Calculated properties

Formula; Space group; System; Method; Remark; Result
(110) Pb2CdSeTe2 surface; C2/m, No. 12; 12.5 Å film; DFT-HSE06; -; EA 3.56 eV
Ga2NP; Pmc21; (110) surface, 9.1 Å film; DFT-r2SCAN; -; VBM depth below vacuum 5.54 eV
Ti5CuAl4; P4/mmm, No. 123; neutral vacant copper site (Vac_Cu), 40-atom cell, from the pure elements; DFT-r2SCAN; -; energy of formation 1.77 eV
(010) InAlPSb surface; Cc, No. 9; 12.7 Å film; DFT-HSE06; -; calculated minimum vertical band gap 1.897 eV
In8P3As5; P3m1; neutral As vacancy (site 4 of 5), 48-atom cell; DFT (LDA); doubtful; "net μ_spin per cell 0.320 μB; largest local spin magnetic moment μ_spin 0.052 μB"
Ti4Mo3Al9; P4/mmm, No. 123; -; HSEsol; -; electronic density of states near the Fermi level (within about 0.4 eV) 0.452 states/eV per atom
(100) LaCuS2 surface; Pnma, No. 62; 7.2 Å film; r²SCAN+SOC; -; EA 2.96 eV
Ta3CSe3; R-3, No. 148; sheet, 1 layer; r²SCAN+D3(BJ); -; formation energy -0.74 eV atom⁻¹
Ca3Cu7MgZn; R3m; -; DFT (LDA); doubtful: it includes the strain energy of another functional's geometry; formation energy -0.11 eV atom⁻¹
(100) SrIn5 surface; Cmmm, No. 65; 9.4 Å film; HISS; doubtful: it includes the strain energy of another functional's geometry; surface energy γ 0.53 J m-2
La2CoPt3Ge4; C222, No. 21; gold incorporated on the platinum sublattice (Au_Pt) (4-fold site), 1 in 9; DFT-r2SCAN; -; energy of substitution 0.99 eV
Ti2Co3Pt3; R-3m, No. 166; -; LDA (VWN); -; net magnetic moment μ 0.33 μ_B/atom
double perovskite Ca2OsInO6; -; neutral vacant oxygen site (Vac_O) (next to 1 Os), 40-atom cell; r²SCAN+rVV10; not the ground state; "calculated largest energy gap near the Fermi level 0.897 eV; calculated electronic gap between occupied and empty levels 0.897 eV"
SrNi2Si2; I4/mmm, No. 139; neutral vacant nickel site (Vac_Ni), 25-atom cell; DFT-r2SCAN; -; electronic density of states near the Fermi level (within about 0.4 eV) 0.532 states/eV per atom
KCu2NbSe4; Pm, No. 6; antimony incorporated on the selenium sublattice (Sb_Se) (next to 1 Cu and 1 Nb), 1 in 16; DFT-HSE06; -; energy of substitution 2.45 eV
(110) SrCa2Al surface; P4mm, No. 99; 10.9 Å film; DFT-HSE06; -; calculated bandgap 0.00 eV
AgBiSb2Te4; I4/mmm, No. 139; -; DFT-PBEsol; doubtful: the cell and its end members may not have kept one structure; energy of mixing ΔE_mix (reference states: AgSb3Te4 and AgBi3Te4, both in space group I4/mmm) -1.115 meV/atom
MoCoGa; F-43m, No. 216; -; DFT-HSE06; doubtful: it includes the strain energy of another functional's geometry; formation energy 0.10 eV atom⁻¹
MnNi5; P-62m; (10-10) surface, 3.7 Å film; optB88-vdW; -; net magnetic moment μ 1.18 μ_B/atom
Sc4RuPd3; P4/mmm; Ir substituting for Ru, 1 in 4; vdW-DF2; -; electronic density of states near the Fermi level (within about 0.4 eV) 0.616 states/eV per atom
CaSn4Se6; Cmm2; (100) surface, 8.7 Å film; rMS-RPBEl; -; work function Φ 4.63 eV
(100) RbBaBr3 surface; Pmmn, No. 59; 4.9 Å film; DFT-PBEsol; -; VBM depth below vacuum 6.33 eV
ThRuSi3; I4mm, No. 107; -; DFT-PBEsol; -; formation energy -0.80 eV atom⁻¹
Ba2SrO3; Fddd, No. 70; nitrogen incorporated on the oxygen sublattice (N_O) (site 1 of 2), 1 in 12; HISS; -; "calculated largest energy gap near the Fermi level 3.299 eV; calculated electronic gap between occupied and empty levels 3.299 eV; net μ_spin per cell 1 μB"
Hf2TiGeO8; P2; neutral Ti interstitial, 36-atom cell, from the pure elements; DFT-PBEsol; -; energy of formation 0.66 eV
Be2Cu4SnGeS8; C2; -; DFT-r2SCAN; -; "lowest photon energy hν with α ≥ 10 μm⁻¹ 1.824 eV; R(589 nm) 30.53 %; n(589 nm) 3.041; extinction coefficient k at 589 nm 1.085; n(193 nm) 2.430; extinction coefficient k at 193 nm 1.316"
MoPd8; I4/mmm, No. 139; -; DFT-PBEsol; -; frequency of the lowest Γ-point optical mode (negative values denote imaginary frequencies) 119.0 cm-1
ScAgSnS3; Cmcm; (010) surface, 20.5 Å film; HISS; -; EA 4.02 eV
La5Ga2; Ibam; (110) surface, 14.0 Å film; HSE12s; -; calculated bandgap 0.00 eV
Cs4K4TeSe3; I4mm, No. 107; -; DFT-HSE06; -; average volume per atom 42.4 Å3/atom
Ti5Ge3; Fmmm, No. 69; neutral hydrogen interstitial (H_i), 32-atom cell; DFT-r2SCAN; -; largest host-atom relaxation distance 0.050 Å
CeIrAlH2; P63/mmc, No. 194; neutral cerium on the aluminum site (Ce_Al), 30-atom cell; DFT-r2SCAN; -; "electronic density of states near the Fermi level (within about 0.4 eV) 0.687 states/eV per atom; spin polarisation near the Fermi level 38.53 %; largest local spin magnetic moment μ_spin 0.931 μB"